Calculations on Nb2Ru5Ir in Pbam with DFT-r2SCAN yield a field gradient Vzz (Ir) of -4.41 ×10²¹ V/m² and a field gradient's asymmetry (Ir) of 0.32.
With DFT-r2SCAN, we obtain for PbTlIrH6 in #156 a field gradient Vzz (Ir) of -10.3 ×10²¹ V/m², a field gradient's asymmetry (Ir) of 0.00, a quadrupole coupling size (Ir) of 203 MHz and a highest NQR line (Ir) of 101 MHz.
Calculations on AuNi8Ca3 in #160 with DFT-r2SCAN yield a field gradient Vzz (Au) of -0.39 ×10²¹ V/m², a field gradient's asymmetry (Au) of 0.00, a quadrupole coupling size (Au) of 5.16 MHz and a highest NQR line (Au) of 2.58 MHz.
With r2SCAN+rVV10, we obtain for Bi2PtCs5 in #166 a field gradient Vzz (Pt) of -27.8 ×10²¹ V/m² and a field gradient's asymmetry (Pt) of 0.00.
With DFT-r2SCAN, we obtain for Zn5Au2 in #15 a field gradient Vzz (Au) of -9.19 ×10²¹ V/m², a field gradient's asymmetry (Au) of 0.66, a quadrupole coupling size (Au) of 122 MHz and a highest NQR line (Au) of 65.0 MHz.
Calculations on PaMgNa2Se4 in #10 with r2SCAN+rVV10 yield a field gradient Vzz (Mg) of 0.35 ×10²¹ V/m², a field gradient's asymmetry (Mg) of 0.73, a quadrupole coupling size (Mg) of 1.69 MHz and a highest NQR line (Mg) of 0.466 MHz.
With r2SCAN+U, we obtain for Ir4Cu3O12 in #204 a field gradient Vzz (Ir) of 11.5 ×10²¹ V/m² and a field gradient's asymmetry (Ir) of 0.00.
Calculations on IrRuNi2 in #8 with DFT-r2SCAN yield a field gradient Vzz (Ir) of -8.56 ×10²¹ V/m² and a field gradient's asymmetry (Ir) of 0.42.
Calculations on In3ZnPt2La3 in #189 with DFT-r2SCAN yield a field gradient Vzz (Pt) of 39.2 ×10²¹ V/m² and a field gradient's asymmetry (Pt) of 0.00.
With r2SCAN+U, we obtain for EuCrP2O8 in #15 a field gradient Vzz (P) of -1.69 ×10²¹ V/m² and a field gradient's asymmetry (P) of 0.40.
With DFT-r2SCAN, we obtain for CuIrY in #74 a field gradient Vzz (Ir) of -32.6 ×10²¹ V/m², a field gradient's asymmetry (Ir) of 0.50, a quadrupole coupling size (Ir) of 644 MHz and a highest NQR line (Ir) of 335 MHz.
With DFT-r2SCAN, we obtain for Ir2Eu2GeC in #71 a field gradient Vzz (Ir) of -45.2 ×10²¹ V/m² and a field gradient's asymmetry (Ir) of 0.64.
With DFT-r2SCAN, we obtain for Ba2NiAu6Ge in R-3m a field gradient Vzz (Au) of -29.3 ×10²¹ V/m², a field gradient's asymmetry (Au) of 0.12, a quadrupole coupling size (Au) of 388 MHz and a highest NQR line (Au) of 194 MHz.
With DFT-r2SCAN, we obtain for AuNb4GeC2 in #187 a field gradient Vzz (Au) of -35.2 ×10²¹ V/m², a field gradient's asymmetry (Au) of 0.00, a quadrupole coupling size (Au) of 465 MHz and a highest NQR line (Au) of 233 MHz.
Calculations on Sn2Ga3IrSc3 in #189 with DFT-r2SCAN yield a field gradient Vzz (Ir) of 2.71 ×10²¹ V/m² and a field gradient's asymmetry (Ir) of 0.00.
With DFT-r2SCAN, we obtain for AuAc4LiO8 in #65 a field gradient Vzz (Au) of 21.2 ×10²¹ V/m² and a field gradient's asymmetry (Au) of 0.01.